crystal  space group  system  method  remark  result
a-InGaZnO4 at a low density of 4.75 g/cm³  -  In atom (bonded to 5 O at 2.05 to 2.22 Å), quenched structure 4, no defects  HSE06 on r²SCAN geometries  such values missed their lab check, which had only other elements; a learned potential made the glass; the sign means little, as η is near 1  quadrupole coupling constant C_Q of ¹¹⁵In 98 MHz
P + Os system (two neutral atoms in free space)  -  collision: head-on, energy: CM frame, electronic state: lowest found  scalar-relativistic PBE0  not checked against measurements  minimum internuclear distance at a collision energy of 1000 eV 0.577 Å; minimum internuclear distance at a collision energy of 3000 eV 0.4061 Å
otherwise clean Ge(001)-2×1, strained by +1.5% in its plane  -  reaction Cl* + H* → HCl(g) (recombinative desorption) at the two atoms of one dimer (Ge-Cl and Ge-H), 2.64 nm² cell  rev-vdW-DF2//r²SCAN+rVV10  r2SCAN+rVV10 missed its lab check on barriers  forward reaction barrier, E_a,fwd 1.37 eV; backward barrier from the adsorbed products 0.02 eV; overall kinetic barrier for reaction and desorption (largest cumulative climb between any state and a later one) 1.60 eV
gaseous cyclohexene  -  -  B2GP-PLYP-D3(BJ)//ωB97X-D3(BJ)  -  vertical ionization energy 9.07 eV; adiabatic IP 8.72 eV
gallium-doped AlN, hexagonal BN-like polymorph with planarity enforced, 66.7% cation-site doping  -  relaxed lattice parameters and positions (zero stress), one Ga32Al16N48 SQS, no configurational averaging  PBEsol  not checked against measurements  energy referenced to the wurtzite polymorph 405.8 meV per formula unit
gaseous GeH2(NMe2)⁺  -  singlet, cation of: (dimethylamido)dihydridogermanium  ωB97X-D3(BJ)  -  Hirshfeld charge of the germanium atom 0.69 e; stockholder (Hirshfeld) charge on each H atom attached solely to the central Ge 0.03 e; Hirshfeld charge on the NMe2 ligand 0.25 e
amorphous Al2O3 with 7.2 OH per nm²  -  reaction HfCl4 → HfCl3* + Cl*, 1.11 nm² cell, gas at 10 Pa  transition-state theory on HSE06-D3(BJ)//r²SCAN+rVV10  r2SCAN+rVV10 missed its lab check on sticking probabilities; includes a surface proton's move; one patch of a glass that a learned potential made; other bonds change too; the slab has a lower form  log10 of the surface reaction rate constant relative to the adsorbed state, k in s⁻¹, T = 250 °C 10.9
InP  F-43m  anti-phase boundary on the (110) plane, with in-plane displacement from the ideal configuration, n-type, carrier density 2×10²⁰ cm⁻³  r2SCAN  -  excess volume per unit fault area, ΔV/A -0.004 Å
H-terminated Si(001)-(2×1)  -  reaction H* + H* → H2(g) (recombinative desorption; both atoms leave one Ge atom) with both atoms from the first of two neighbouring top atoms that aren't dimerised (GeH-H and GeH-H), periodic surface cell, 2.36 nm²  transition-state theory on HSE06-D3(BJ)//r²SCAN+rVV10  r2SCAN+rVV10 missed its lab check on barriers  log k (base 10, s⁻¹), 400 °C 1.2; log k (base 10, s⁻¹), 600 °C 4.1; log k (base 10, s⁻¹), 800 °C 5.9; log k (base 10, s⁻¹), 1000 °C 7.2
amorphous SiO2 with 4.1 OH per nm²  -  reaction O-H* + Si2Cl6 → O-Si(SiCl3)Cl2* + HCl at a full inhibitor layer of (dimethylamino)trimethylsilane (bound by SiMe3(NMe2) + H* → SiC3H9* + C2H7N; 2.8 per nm²), 1.45 nm² cell, gas at 10 Pa  transition-state theory on ωB97M-V//r²SCAN+rVV10  not checked against measurements; one patch of a glass that a learned potential made; the slab has a lower form; with estimated vibrations  log10 of net reaction events per site per second at 250 °C, disregarding competing reactions -19.2; log10 of net reaction events per site per second at 400 °C, disregarding competing reactions -15.3; log10 of net reaction events per site per second at 550 °C, disregarding competing reactions -12.7
single Ni atom on Se-deficient freestanding monolayer 1T-HfSe2, with a closest pair of Se atoms removed from the top and bottom surfaces  -  -  rev-vdW-DF2 on r²SCAN+rVV10 geometries  not checked against measurements; the empty opening is metastable  penetration barrier through the sheet from the landing site 0.94 eV
aqueous [Fe(NH3)4(H2O)2]²⁺  -  octahedral, quintet  ωB97M-V/SMD//B3LYP-D4 with no outer waters  a species may have a lower form  IAO net charge q(Fe) 1.39 e; mean q_IAO per NH₃ ligand 0.12 e; mean q_IAO per H₂O ligand 0.07 e; partial charge on the most positive H atom from intrinsic atomic orbital analysis 0.427 e; spin density condensed to the iron atom 3.78
interstitial F at the metastable form of the coincidence interface of Al3Sc(111) with N-terminated wurtzite AlN(000-1)  -  area per solute 1.16 nm², supercell with 4:13 surface cells, rotation angle 13.9°, in-plane strains in AlN of 3.2% and 3.2%  PBEsol  the same calculation in r2SCAN missed its lab check; an idealized interface, with no sites tried inside the AlN; the clean interface may be only metastable; the conductor would break within itself first; the fracture surfaces are metastable  Rice-Wang ΔW_sep per solute, solute retained on the cleaved Al3Sc surface (< 0 embrittling) -1.58 eV
reaction Nb(Cp)* → Nb* + (Cp)* on Si-terminated NbSi2(10-12)  -  -  harmonic transition-state theory on rev-vdW-DF2  this method missed its lab check on barriers; a much lower path may exist; DFT didn't follow the whole path  log10 of the forward rate coefficient in s⁻¹ at 200 °C -19.9; log10 of the forward rate coefficient in s⁻¹ at 300 °C -14.2; log10 of the forward rate coefficient in s⁻¹ at 400 °C -10.1
the second intermediate in the aqueous cleavage of the Si-O bond of Si(OH)3-OH by HF2⁻  -  3 further explicit waters, etchant at 1 mol/L, associative path; at this point: adduct  B3LYP-D4/C-PCM  -  silicon–oxygen separation along the bond to the leaving group 1.816 Å; Si-F bond length (entering group) 1.729 Å; angle subtended at the central atom by the added group and the leaving group 179 °
substitutional Al on the Sc site at the Σ5 (210)[001] symmetric tilt grain boundary in L1₂-ordered Al3Sc  -  1.12 nm² per antisite atom  r2SCAN  not checked against measurements  Rice-Wang embrittlement energy per antisite atom, negative if embrittling, antisite atom left where cleavage leaves it -0.10 eV; change in the work of separation per area (antisite atom left where the cleavage finds it) -0.01 J/m²; free-surface segregation energy from a substitutional site in bulk Al3Sc (negative if bound) (antisite atom left where the cleavage finds it) -0.55 eV
amorphous Si3N4  -  one Ne atom, at one cell's lowest site, centred 2.43 Å from the nearest atom of the undisturbed glass, closest contact Ne to N 2.50 Å, at rest  r²SCAN+rVV10  a learned potential made the glass  Bader charge on Ne -0.05 e; maximum atomic displacement of the glass 0.08 Å; host strain energy 0.04 eV
La on Zr's site in a stack of monoclinic ZrO2(010) between TiN(001) electrodes  -  2.7 Å from the electrode's outer plane at interface 1, at a site bonded to 1 N + 6 O, 9.2×10¹³ per cm²  PBEsol  one site in one model; not checked against measurements  E_form at the electrode E_F vs. dhcp La and hcp Zr -0.36 eV
interstitial Ga in organosilicate glass (SiCOH) with a methyl-to-Si ratio of 1  -  q = +2, E_F = E_g/2 above the VBM, average of the lowest-energy sites of all cells  DD-PBE0 on r²SCAN geometries  not checked against measurements; the glass is a bond-switching model  incorporation energy relative to an isolated Ga atom 1.67 eV
Al3Zr  I4/mmm  Al_i defect, Al3Zr-type structure  PBEsol + transition-state theory with r²SCAN vibrations  the same calculation in r2SCAN missed its lab check on diffusion in compounds  log10 of the basal-plane defect diffusion coefficient in cm²/s at 300 °C -8.0
amorphous oxide with a metal composition of In:Ga:Zn = 1:1:2  -  In atom (bonded to 6 O; 3.75 Å from the defect) at an O vacancy holding two H (charge +2; as one H on metal and a hydroxyl; the missing O was bonded to 1 In and 3 Zn; nearest metals Zn at 2.0 Å, Zn at 2.0 Å, In at 2.1 Å, Zn at 2.4 Å and Zn at 3.6 Å)  r2SCAN  such values missed their lab check, which had only other elements; a learned potential made the glass  quadrupole coupling constant C_Q of ¹¹⁵In -276 MHz; EFG asymmetry parameter η 0.82
(NH2 + H)/GaN(10-10) (one Ga-NH2 bond per top Ga, one N-H bond per top N)  -  surface N atom (bonded to 2 H and Ga, and to Mo of the adsorbate; 0.2 Å above the adsorbate-free surface's top heavy atom) beside the adsorbed product of the step N-H* + MoO2Cl2 → N-MoO2Cl* + HCl, surface coverage 1.01 nm⁻²  r²SCAN+rVV10  the product may have lower forms  N–H bond length 1.02 Å; N–Ga bond length 1.95 Å; interatomic distance of the N-Mo bond (substrate to adsorbate) 2.30 Å
reactant complex of the gas-phase oxidative addition MoCp2 + Si2H6 → Mo(SiH3)2Cp2  -  spin multiplicity 3  r²SCAN-D4//ωB97X-D3(BJ)  not checked against measurements  relative enthalpy at 298 K (vs. separated reactants) -11.3 kJ mol⁻¹
amorphous In-Ga-Zn oxide (In:Ga:Zn = 3:1:2)  -  In atom (bonded to 5 O at 2.09 to 2.36 Å), defect-free, quenched sample 4  HSE06 on r²SCAN geometries  such values missed their lab check, which had only other elements; a learned potential made the glass  quadrupole coupling constant C_Q of ¹¹⁵In -254 MHz